{"compound": "orthorhombic MoKCsOF₅", "space_group": "Imm2", "system": "-1% biaxial strain in the (010) plane", "method": "HSE", "cell length a [angstrom]": 6.312, "b lattice parameter [angstrom]": 6.362, "lattice constant c [angstrom]": 9.167, "calculated density [g/cm3]": 3.419, "mean nearest-neighbour (NN) spacing [angstrom]": 2.132, "minimum first-shell distance around Cs [angstrom]": 3.127}
{"compound": "PtAuO2", "space_group": "P2/m", "method": "r²SCAN", "DOS within ~0.2 eV of EF [states/eV per atom]": 0.346}
{"compound": "trigonal Nb₂Co₈NiGa intermetallic", "space_group": "P3m1", "method": "GGA-PBEsol", "formation enthalpy [eV per atom]": -0.10}
{"compound": "CoAgInSb", "space_group": "P2/m", "method": "r²SCAN", "mean Ag-site bond distance (CN = 8) [angstrom]": 2.749}
{"compound": "tetragonal TaNbW₆ intermetallic", "space_group": "P4/mmm", "system": "+1% biaxial strain in the (001) plane", "method": "r²SCAN", "cell volume per atom [Å³/atom]": 16.6}
{"compound": "Ga3Al5PAs7", "space_group": "Pm", "system": "on the lattice of In3Al5PAs7", "method": "PBE0-1/3", "photon energy at which the absorption coefficient reaches 10 μm⁻¹ [eV]": 3.663, "optical reflectance for 589 nm light [%]": 24.01, "real refractive index (589 nm)": 2.922, "extinction coefficient κ (λ = 589 nm)": 0.000, "real refractive index (193 nm)": 2.585, "extinction coefficient κ (λ = 193 nm)": 3.333}
{"compound": "tetragonal Pd₂NiSn intermetallic", "space_group": "P4/mmm", "method": "TM", "remark": "doubtful: the average over energy may be far from the value at the Fermi level itself, and can even change the other way", "DOS within ~0.2 eV of EF [states/eV per atom]": 0.478}
{"compound": "trigonal Mg₂PbSnSe₂Te₂", "space_group": "P3m1", "system": "-3% biaxial strain in the (0001) plane, other dimensions held", "method": "HSE", "calculated direct gap Eg,dir [eV]": 2.157, "median optical excitation energy [eV]": 4.609, "strain energy Es [meV/atom]": 15.02, "⟨σ∥⟩ (tension positive) [GPa]": -2.657}
{"compound": "monoclinic C₁₆H₁₂O₂", "space_group": "P2₁/c", "method": "mBEEF", "remark": "doubtful", "CBM effective mass [m₀]": 4.74}
{"compound": "orthorhombic lanthanum copper oxide (LaCuO₃)", "space_group": "Ama2", "method": "GGA-PBEsol", "formation enthalpy [eV per atom]": -2.11}
{"compound": "tetragonal TiAgPtAl intermetallic", "space_group": "I4̄m2", "method": "SOGGA11", "cell volume per atom [Å³/atom]": 16.1}
{"compound": "tetragonal tantalum phosphide (TaP)", "space_group": "I4₁md", "system": "+1% uniaxial strain along [001]", "method": "GGA-PBEsol", "strain energy Es [meV/atom]": 1.133, "stress along the uniaxial loading direction (positive for tension) [GPa]": 2.147}
{"compound": "triclinic Sc₄SiGe₃", "space_group": "P1̄", "system": "P-1 order with 25% unlike pairs", "method": "r²SCAN", "cell volume per atom [Å³/atom]": 18.9}
{"compound": "AgC2N3", "space_group": "Cmcm", "method": "PET-MAD-S 1.6+D3(BJ) (machine-learned potential)", "bulk modulus [GPa]": 23}
{"compound": "tetragonal SrHF", "space_group": "P4/nmm", "method": "B1WC", "calculated electronic band gap [eV]": 3.85}
{"compound": "trigonal Be₄Hg₂SeTe₅", "space_group": "P3m1", "method": "GGA-PBEsol", "GH [GPa]": 22.96, "Hill-averaged Young's modulus [GPa]": 60.11, "single-crystal elastic constant C11 [GPa]": 80.22, "single-crystal elastic constant C12 [GPa]": 31.87, "single-crystal elastic constant C13 [GPa]": 34.70, "single-crystal elastic constant C33 [GPa]": 117.1}
{"compound": "tetragonal Ti₂WAl intermetallic", "space_group": "P4/mmm", "method": "HSE", "DOS within ~0.2 eV of EF [states/eV per atom]": 0.354, "mean Fermi speed [10⁵ m/s]": 5.953}
{"compound": "tetragonal magnesium manganese selenide (MgMnSe₂)", "space_group": "P4/mmm", "system": "at 5 GPa", "method": "GGA-PBEsol", "remark": "not the ground state", "DOS within ~0.4 eV of EF [states/eV per atom]": 0.333, "spin polarisation in the vicinity of the Fermi level [%]": -6.94, "largest local magnetic moment (spin contribution) [μ_B]": 4.032, "magnetocrystalline anisotropy energy (positive for an easy axis) [meV/atom]": -0.014, "E_MCA/V (easy axis positive) [MJ/m³]": -0.122, "element-resolved orbital moment for the most magnetic element [μ_B]": 0.022}
{"compound": "tetragonal Zr₂OF₅", "space_group": "I4/mmm", "method": "GGA-PBEsol", "optical reflectance for 589 nm light [%]": 0.444, "real refractive index (589 nm)": 1.083, "extinction coefficient κ (λ = 589 nm)": 0.111, "real refractive index (193 nm)": 1.490, "extinction coefficient κ (λ = 193 nm)": 0.595}
{"compound": "rhombohedral scandium bismuth sulfide (Sc₂BiS)", "space_group": "R3̄m", "method": "HSE", "DOS within ~0.2 eV of EF [states/eV per atom]": 0.403, "mean Fermi speed [10⁵ m/s]": 5.611, "GH [GPa]": 48.71, "Hill-averaged Young's modulus [GPa]": 122.0, "single-crystal elastic constant C11 [GPa]": 135.0, "single-crystal elastic constant C12 [GPa]": 40.28}
{"compound": "orthorhombic lanthanum cobalt silicide (LaCoSi₂)", "space_group": "Cmcm", "method": "r²SCAN", "formation enthalpy [eV per atom]": -0.70}
{"compound": "rutile-type NiF₂", "method": "HSE", "remark": "not the ground state", "calculated electronic band gap [eV]": 5.49, "experiment": "band gap = 9.0 eV"}
{"compound": "tetragonal Pb₃Sn₃Se₅Te", "space_group": "P4mm", "method": "PET-OMAD-S (machine-learned potential)", "formation enthalpy [eV per atom]": -0.44}
{"compound": "rhombohedral cesium rhodium selenide (CsRhSe₂)", "space_group": "R3̄m", "method": "MACE-MPA-0 (machine-learned potential)", "single-crystal elastic constant C44 [GPa]": 20.95, "VRH Poisson's ratio": 0.281, "aggregate compressional wave velocity VP [km/s]": 3.496, "aggregate shear-wave velocity VS [km/s]": 1.929, "Debye temperature derived from elastic moduli [K]": 215.8}
{"compound": "C50H56F4N4S2", "space_group": "P-1", "method": "rVV10", "CBM effective mass [m₀]": 1.92}
{"compound": "orthorhombic lithium copper iodide (Li₃CuI₄)", "space_group": "Amm2", "method": "r²SCAN", "directional harmonic mean hole mass ⟨1/mh*⟩⁻¹ [m₀]": 1.152}
{"compound": "orthorhombic strontium palladium germanide (SrPd₅Ge₂)", "space_group": "Immm", "system": "at 3 GPa", "method": "TASK", "calculated electronic band gap [eV]": 0.00}
{"compound": "NaAg3HfTe4", "space_group": "P-43m", "system": "+1.6% uniaxial strain along [001]", "method": "GLLB-SC", "CBM effective mass [m₀]": 0.35}
{"compound": "tetragonal FeCuGa₂ intermetallic", "space_group": "P4/mmm", "system": "+1.2% uniaxial strain along [001]", "method": "LDA", "remark": "doubtful: it relaxed to a cell whose proportions differ from the given one's by over 8%", "DOS within ~0.2 eV of EF [states/eV per atom]": 0.670, "mean Fermi speed [10⁵ m/s]": 3.689, "largest local magnetic moment (spin contribution) [μ_B]": 0.000, "strain energy Es [meV/atom]": 0.701, "stress along the uniaxial loading direction (positive for tension) [GPa]": 1.232}
{"compound": "monoclinic barium yttrium zirconium oxide (Ba₂YZrO₆)", "space_group": "C2/m", "system": "at 20 GPa", "method": "GGA-PBEsol", "remark": "doubtful: the average over energy may be far from the value at the Fermi level itself, and can even change the other way", "DOS within ~0.2 eV of EF [states/eV per atom]": 0.995}
{"compound": "tetragonal Ni₃Pt₃GeSi₂", "space_group": "I4̄m2", "system": "at 2 GPa", "method": "r²SCAN", "DOS within ~0.2 eV of EF [states/eV per atom]": 0.313}
{"compound": "Mg2Ge", "space_group": "Pnma", "method": "GGA-PBEsol", "cell volume per atom [Å³/atom]": 19.9}